Simulation summary

wurtzite AlN with Ca on 25% of the cation sites and Si on 25% of the cation sites, stress-free, one quasi-random Al24Ca12Si12N48 cell, lowest unconstrained path found for polarization reversal in 48 formula units | r2SCAN+rVV10 | volume per cation at the transition state: 23.21 Å3 | c/a ratio at the saddle point: 1.556 | theoretical bandgap (at the transition state): 2.69 eV
Y-substituted Al$_{0.67}$Sc$_{0.33}$N in the zinc blende structure, with an Y cation site fraction of 4.17%, fully relaxed Al$_{30}$Sc$_{16}$Y$_{2}$N$_{48}$ supercell, one special quasi-random structure | r2SCAN+rVV10 | average volume per cation: 23.81 Å3
h-BN-like GaN with 25% Gd substitution on the cation sublattice, layers constrained to be planar, fully relaxed Ga$_{36}$Gd$_{12}$N$_{48}$ supercell, one special quasi-random structure | r2SCAN+rVV10 | average volume per cation: 25.46 Å3 | c/a ratio: 1.390
Ca-doped wurtzite ZnO with Ca on 8.33% of cation sites, (0001) film, in-plane biaxial strain -2%, a single quasi-random Zn$_{44}$Ca$_{4}$O$_{48}$ configuration | r2SCAN+rVV10 | average volume per cation: 23.72 Å3 | c/a ratio: 1.663 | average internal parameter u: 0.3718 | half the trace of the in-plane stress tensor (tensile positive): -3.9 GPa
Y-doped wurtzite GaN with Y on 33.3% of cation sites, biaxially strained (-2%) (0001) film, single Ga$_{32}$Y$_{16}$N$_{48}$ SQS, coherent polarization reversal through the layered hexagonal phase | r2SCAN+rVV10 | volume per cation at the transition state: 26.74 Å3 | c/a ratio at the saddle point: 1.673 | theoretical bandgap (at the transition state): 1.83 eV
HfO$_{2}$ in the tetragonal P42/nmc structure with Mg replacing 6.25% of the cations, charge-balanced by vacancies on 3.12% of the O sites, 0% biaxial strain relative to the polar phase's (001) plane, lowest-energy orientation for this phase, one Hf$_{30}$Mg$_{2}$O$_{62}$ SQS cell | r2SCAN+rVV10 (remark: the tetragonal cell is distorted, and is tetragonal only on average) | average volume per cation: 33.01 Å3 | half the trace of the in-plane stress tensor (tensile positive): 1.0 GPa
polar orthorhombic (Pca21) Hf$_{0.5}$Zr$_{0.5}$O$_{2}$ with Lu on 18.8% of the cation sites and compensating vacancies on 4.69% of the O sites, fully relaxed Hf$_{13}$Zr$_{13}$Lu$_{6}$O$_{61}$ supercell, one special quasi-random structure | r2SCAN+rVV10 (remark: the polar phase is strongly distorted) | average volume per cation: 34.04 Å3 | d$_{polar}$, anion average, referenced to fluorite sites: 0.191 angstrom
polar orthorhombic (Pca21) HfO2 with Mg on 3.12% of the cation sites and compensating vacancies on 1.56% of the O sites, (111) film at +2% biaxial strain, one quasi-random Hf31MgO63 cell, uniform polarization reversal with oxygen crossing the cation planes, through Pbcm | r2SCAN+rVV10 | volume per cation at the transition state: 33.35 Å3 | theoretical bandgap (at the transition state): 4.05 eV
wurtzite AlN with Lu on 8.33% of the cation sites, (0001) film at +3% biaxial strain, one quasi-random Al44Lu4N48 cell, uniform polarization reversal through the layered hexagonal structure | r2SCAN+rVV10 | volume per cation at the transition state: 19.79 Å3 | c/a ratio at the saddle point: 1.330 | theoretical bandgap (at the transition state): 3.41 eV
h-BN-like ZnO with 66.7% Mg substitution on the cation sublattice, layers constrained to be planar, lattice-matched in plane to wurtzite (0001), biaxially strained by -1%, one SQS supercell (Mg$_{32}$Zn$_{16}$O$_{48}$) | r2SCAN+rVV10 | average volume per cation: 20.44 Å3 | c/a ratio: 1.408 | half the trace of the in-plane stress tensor (tensile positive): -28.6 GPa
Sc/Ta co-substituted Pca2₁ Hf$_{0.5}$Zr$_{0.5}$O$_{2}$ (Sc on 6.25% of cation sites, Ta on 6.25% of cation sites), zero stress, one Hf$_{14}$Zr$_{14}$Sc$_{2}$Ta$_{2}$O$_{64}$ SQS supercell, coherent switching path through the t-phase | r2SCAN+rVV10 | volume per cation at the transition state: 33.38 Å3 | theoretical bandgap (at the transition state): 4.37 eV
Ge-alloyed polar Pca2₁ Hf$_{0.25}$Zr$_{0.75}$O$_{2}$ with Ge on 6.25% of cation sites, fully relaxed Zr$_{23}$Hf$_{7}$Ge$_{2}$O$_{64}$ supercell, one special quasi-random structure | r2SCAN+rVV10 | average volume per cation: 33.65 Å3 | d$_{polar}$, anion average, referenced to fluorite sites: 0.236 angstrom
non-polar orthorhombic HfO$_{2}$ (space group Pbcn) doped with 3.12 cat.% Sr and charge-balanced by oxygen vacancies on 1.56% of oxygen sites, -2% biaxial strain relative to the polar phase's (001) plane, lowest-energy orientation for this phase, one Hf$_{31}$SrO$_{63}$ SQS cell | r2SCAN+rVV10 | average volume per cation: 35.94 Å3 | half the trace of the in-plane stress tensor (tensile positive): -3.0 GPa
Y/Mo co-substituted Pca2₁ ZrO$_{2}$ (Y on 12.5% of cation sites, Mo on 6.25% of cation sites), fully relaxed at zero stress, one Zr$_{26}$Y$_{4}$Mo$_{2}$O$_{64}$ special quasirandom structure, uniform switching path that exchanges the polar and spacer layers | r2SCAN+rVV10 | volume per cation at the transition state: 34.74 Å3 | theoretical bandgap (at the transition state): 2.23 eV
h-BN-like AlN with 8.33% Sc substitution on the cation sublattice, layers constrained to be planar, fully relaxed Al$_{44}$Sc$_{4}$N$_{48}$ supercell, one special quasi-random structure | r2SCAN+rVV10 | average volume per cation: 19.97 Å3 | c/a ratio: 1.253
tetragonal (P42/nmc) ZrO2 with Co on 9.38% of the cation sites and compensating vacancies on 4.69% of the O sites, stress-free, one quasi-random Zr29Co3O61 cell | r2SCAN+rVV10 | average volume per cation: 33.11 Å3 | total magnetic moment of the cell (spin only, ferromagnetic initialization): 9 Bohr magnetons
polar orthorhombic (Pca21) Hf0.5Zr0.5O2 with Ga on 6.25% of the cation sites and compensating vacancies on 1.56% of the O sites, (001) film at +2% biaxial strain, one quasi-random Hf15Zr15Ga2O63 cell, uniform polarization reversal with oxygen crossing the cation planes, through Pbcm | r2SCAN+rVV10 | volume per cation at the transition state: 33.27 Å3 | theoretical bandgap (at the transition state): 3.52 eV
polar orthorhombic (Pca21) ZrO2 with Ba on 3.12% of the cation sites and compensating vacancies on 1.56% of the O sites, clamped to the polar phase's (111) plane at +3% biaxial strain, in its own lowest orientation, one quasi-random Zr31BaO63 cell | r2SCAN+rVV10 | average volume per cation: 35.37 Å3 | half the trace of the in-plane stress tensor (tensile positive): 7.6 GPa
wurtzite GaN with Mg on 8.33% of the cation sites and Ti on 8.33% of the cation sites, stress-free, one quasi-random Ga40Mg4Ti4N48 cell | r2SCAN+rVV10 | average volume per cation: 23.00 Å3 | c/a ratio: 1.615 | average internal parameter u: 0.3790
polar orthorhombic (Pca21) Hf0.5Zr0.5O2 with Al on 12.5% of the cation sites and compensating vacancies on 3.12% of the O sites, (001) film at 0% biaxial strain, one quasi-random Hf14Zr14Al4O62 cell | r2SCAN+rVV10 (remark: a more distorted form of the stress-free polar phase is lower) | average volume per cation: 32.86 Å3 | d$_{polar}$, anion average, referenced to fluorite sites: 0.193 angstrom | half the trace of the in-plane stress tensor (tensile positive): 0.2 GPa
(Zn, Ti)-codoped Al$_{0.67}$Sc$_{0.33}$N in the rocksalt structure (4.17% and 4.17% of cation sites, respectively), fully relaxed Al$_{28}$Sc$_{16}$Ti$_{2}$Zn$_{2}$N$_{48}$ supercell, one special quasi-random structure | r2SCAN+rVV10 | average volume per cation: 18.94 Å3
Ce-doped o-ZrO$_{2}$ (Pca2₁) at 12.5% cation substitution with clustered dopants, unstressed, Zr$_{28}$Ce$_{4}$O$_{64}$ simulation cell, uniform polarization switching through a tetragonal intermediate structure | r2SCAN+rVV10 | volume per cation at the transition state: 34.81 Å3 | theoretical bandgap (at the transition state): 2.51 eV
wz-AlN, (0001) film, biaxial in-plane strain of -2% | r2SCAN+rVV10 | average volume per cation: 20.13 Å3 | c/a ratio: 1.652 | average internal parameter u: 0.3762 | half the trace of the in-plane stress tensor (tensile positive): -10.6 GPa
antipolar Pbca polymorph of ZrO$_{2}$ containing 3.12% gallium in its cation sublattice and 1.56% fluorine in its anion sublattice, fully relaxed Zr$_{31}$GaO$_{63}$F supercell, one special quasi-random structure | r2SCAN+rVV10 | average volume per cation: 33.55 Å3
Hf$_{0.5}$Zr$_{0.5}$O$_{2}$ with the monoclinic P21/c structure, Al acceptors on 6.25% of the cation sublattice, O-site vacancies (1.56%) providing charge compensation, +3% biaxial strain relative to the polar phase's (111) plane, lowest-energy orientation for this phase, one Hf$_{15}$Zr$_{15}$Al$_{2}$O$_{63}$ SQS cell | r2SCAN+rVV10 | average volume per cation: 33.69 Å3 | half the trace of the in-plane stress tensor (tensile positive): -0.3 GPa
strontium and tungsten co-doped tetragonal-phase ZrO$_{2}$ (P42/nmc), at 3.12% and 3.12% of cation sites, respectively, fully relaxed Zr$_{30}$SrWO$_{64}$ supercell, one special quasi-random structure | r2SCAN+rVV10 | average volume per cation: 34.00 Å3
Ga$_{0.75}$Sc$_{0.25}$N in the wurtzite structure with 4.17% of its cations and 4.17% of its nitrogen atoms removed to form compensating vacancies, fully relaxed, one Ga$_{34}$Sc$_{12}$N$_{46}$ SQS, lowest unconstrained polarization switching pathway found for 48 f.u. | r2SCAN+rVV10 | volume per cation at the transition state: 24.27 Å3 | c/a ratio at the saddle point: 1.622 | theoretical bandgap (at the transition state): 1.66 eV
La-doped rocksalt Al$_{0.75}$Sc$_{0.25}$N with 8.33% of the cation sites substituted, fully relaxed Al$_{32}$Sc$_{12}$La$_{4}$N$_{48}$ supercell, one special quasi-random structure | r2SCAN+rVV10 | average volume per cation: 20.54 Å3
La-doped wurtzite Al$_{0.75}$Sc$_{0.25}$N with La on 16.7% of cation sites, biaxially strained (-3%) (0001) film, single Al$_{28}$Sc$_{12}$La$_{8}$N$_{48}$ SQS, coherent polarization reversal through the layered hexagonal phase | r2SCAN+rVV10 | volume per cation at the transition state: 25.86 Å3 | c/a ratio at the saddle point: 1.719 | theoretical bandgap (at the transition state): 1.99 eV
ZrO$_{2}$ + 6.25 at.% Gd + 6.25 at.% Nb (cation basis), orthorhombic Pbca, antipolar, fully relaxed Zr$_{28}$Gd$_{2}$Nb$_{2}$O$_{64}$ supercell, one special quasi-random structure | r2SCAN+rVV10 | average volume per cation: 33.87 Å3
wz-Al$_{0.75}$Sc$_{0.25}$N with Si and compensating vacancies on 18.8% and 6.25% of the cation lattice sites, respectively, fully relaxed Al$_{24}$Sc$_{12}$Si$_{9}$N$_{48}$ supercell, one special quasi-random structure | r2SCAN+rVV10 | average volume per cation: 21.81 Å3 | c/a ratio: 1.503 | average internal parameter u: 0.4066
polar orthorhombic (Pca21) ZrO$_{2}$ with Sc on 6.25% of the cation sites and compensating vacancies on 1.56% of the O sites, ε = -3% (biaxial), (001) film, Zr$_{30}$Sc$_{2}$O$_{63}$ SQS supercell, uniform P reversal, spacer and polar layers trading places | r2SCAN+rVV10 | volume per cation at the transition state: 32.50 Å3 | theoretical bandgap (at the transition state): 4.11 eV